DFT results

compound	system	functional	remark	result
In-substituted wurtzite Ga<sub>0.75</sub>Sc<sub>0.25</sub>N (12.5% cation-site substitution)	zero stress, one Ga<sub>30</sub>Sc<sub>12</sub>In<sub>6</sub>N<sub>48</sub> SQS supercell, coherent switching path through the planar layered-hexagonal structure	DFT-PBEsol	not checked against measurements	transition-state energy for polarization switching, relative to the initial polar state 231.5 meV per formula unit; E<sub>reversed</sub> − E<sub>initial</sub> (dopants fixed in place) 3.4 meV per formula unit; ½ΔP on switching, c-axis component 118.5 μC cm⁻²
polar orthorhombic Hf<sub>0.5</sub>Zr<sub>0.5</sub>O<sub>2</sub> (space group 29) with cation-site Mg at 3.12% and compensating O vacancies on 1.56% of the O sublattice	(111) layer, 0% biaxial strain, one quasi-random Zr<sub>16</sub>Hf<sub>15</sub>MgO<sub>63</sub> structure, lowest polarization-inversion path found with no constraint on the path, 32 formula units	DFT (LDA)	not checked against measurements; its saddle is one of uniform reversal	transition-state energy for polarization switching, relative to the initial polar state 38.3 meV per formula unit